Calculated properties

* tetragonal ScTi4Rh5 (space group #123): HSE (remark: doubtful: it includes the strain energy of another functional's geometry) ΔHf -1.0 eV atom⁻¹
* monoclinic Mg4AgAu5InHg (space group #10): PET-MAD-S 1.6 (machine-learned potential) ΔHf -0.4 eV atom⁻¹
* rhombohedral LaPu2B6C3 (space group #166): PET-OMat-S (machine-learned potential) (remark: not the ground state) ΔHf -0.5 eV atom⁻¹
* trigonal Au6GeBi2 (space group #164): r²SCAN (remark: doubtful: it includes the strain energy of another functional's geometry) ΔHf 0.1 eV atom⁻¹
* rhombohedral Y4Zn3Ga (space group #166): rVV10 (remark: doubtful: it includes the strain energy of another functional's geometry) ΔHf -0.4 eV atom⁻¹
* tetragonal HfTa2Ge2 (space group #127): PET-MAD-S 1.6 (machine-learned potential) ΔHf -0.5 eV atom⁻¹
* Sn2TeSe6 (space group C2/m), sheet, 1 layer: rVV10 ΔHf -0.1 eV atom⁻¹
* Li2PbMnCl6 (space group R-3): r2SCAN+rVV10 ΔHf -1.8 eV atom⁻¹
* orthorhombic Ta3AlC (space group #63): r²SCAN ΔHf -0.5 eV atom⁻¹
* orthorhombic Fe5Ag3PtNi (space group #25): PET-OMat-S (machine-learned potential) ΔHf 0.2 eV atom⁻¹
* Ru2CoCuAl2 (space group P4/mmm): optB86b-vdW (remark: doubtful: it includes the strain energy of another functional's geometry) ΔHf -0.2 eV atom⁻¹
* tetragonal Mg2Sc2RhAg3 (space group #139): PET-MAD-S 1.6 (machine-learned potential) ΔHf -0.4 eV atom⁻¹
* orthorhombic ScZrZn3 (space group #63): r2SCAN+D3(BJ)-ATM ΔHf -0.3 eV atom⁻¹
* ZnIr2Sn2 (space group P-3m1): r²SCAN ΔHf -0.2 eV atom⁻¹
* TiNb2Ru3 (space group P-3m1): PET-OMAD-S (machine-learned potential) ΔHf -0.4 eV atom⁻¹
* monoclinic LaBiO4 (space group #14): r²SCAN ΔHf -2.2 eV atom⁻¹
* rhombohedral Hf3Cu2Al7 (space group #166): MACE-MPA-0 (machine-learned potential) ΔHf -0.3 eV atom⁻¹
* monoclinic Mo4SeS2Te5 (space group #8): LDA (remark: doubtful: it includes the strain energy of another functional's geometry) ΔHf -0.5 eV atom⁻¹
* rhombohedral VSe2H (space group #160): PET-OMAD-S+D3(BJ) (machine-learned potential) ΔHf -0.6 eV atom⁻¹
* Cs2AgCuBr6 (space group I4/mmm): LDA (remark: doubtful: it includes the strain energy of another functional's geometry) ΔHf -1.2 eV atom⁻¹
* gurimite (barium orthovanadate): r²SCAN ΔHf -3.2 eV atom⁻¹
* SrSc2S3O (space group Cmc21): MACE-MPA-0 (machine-learned potential) ΔHf -2.3 eV atom⁻¹
* hexagonal Nb2GaN (space group #194): r²SCAN (remark: doubtful: it includes the strain energy of another functional's geometry) ΔHf -0.8 eV atom⁻¹
* orthorhombic Ag2CuPS4 (space group #39): r²SCAN ΔHf -0.3 eV atom⁻¹
* HgZn2Te3 (space group Imm2): GGA-PBEsol ΔHf -0.3 eV atom⁻¹
* orthorhombic Hf4NbMoC6 (space group #38): GGA-PBEsol ΔHf -0.6 eV atom⁻¹
* orthorhombic Ti2Pt3 (space group #63): rev-vdW-DF2 (remark: doubtful: it includes the strain energy of another functional's geometry) ΔHf -1.0 eV atom⁻¹
* tetragonal Cs4SnPb3Br12 (space group #87): mBEEF (remark: doubtful: it includes the strain energy of another functional's geometry) ΔHf -1.5 eV atom⁻¹
* orthorhombic Pb4S3Se (space group #59): PET-OMat-S (machine-learned potential) ΔHf -0.6 eV atom⁻¹
* tetragonal La4YCu5 (space group #123): GGA-PBEsol ΔHf -0.1 eV atom⁻¹
* trigonal ZrTiAs2 (space group #164): r²SCAN ΔHf -1.2 eV atom⁻¹
* Cs6TaNbPo8 (space group P-43m): LAK (remark: doubtful: it includes the strain energy of another functional's geometry) ΔHf -0.7 eV atom⁻¹